Computed values

| Formula | Symmetry | Case | Method | Remark | Work function φ [eV] |
|---|---|---|---|---|---|
| W2Pt4Ni3 | - | (100) film, about 8 Å thick (on the ordered crystal's own axes), with Cu for the outermost Ni | DFT-PBEsol | - | 4.28 |
| Nb3MoRu2 | Cmmm | (010) surface plane, 13.4 Å film | DFT (r2SCAN) | - | 4.47 |
| La5NiTe2 | Pbam | (100) surface, 8.1 Å film | hybrid DFT (HSE06) | - | 2.73 |
| Sc4PdGa3 | P4/mmm | (110) surface plane, 9.4 Å film | DFT (r2SCAN) | - | 3.87 |
| RuNi2Cu2 | R-3m | (11-20) surface plane, 8.9 Å film | DFT-PBEsol | - | 4.59 |
| Sc5RhGa4 | P4/mmm | (101) surface plane, 12.9 Å film | DFT-PBEsol | - | 3.53 |
| Ti2Ni3 | Cmcm | (001) surface plane, 4.3 Å film | hybrid DFT (HSE06) | - | 4.19 |
| TaMo2CN2 | P-6m2 | (11-20) surface, 8.7 Å film | optB88-vdW | - | 4.75 |
| Pt2GeBi | Pbcm | (010) surface, 10.9 Å film | rev-vdW-DF2 | - | 4.43 |
| Y2RuCo | - | (110) film, about 7 Å thick | hybrid DFT (HSE06) | doubtful | 3.49 |
| Mg4La2AuAg | Amm2 | (110) surface, 4.0 Å film | DFT (r2SCAN) | - | 2.61 |
| MgYSc4 | P4/mmm | (101) surface plane, 9.6 Å film | DFT-PBEsol | - | 3.21 |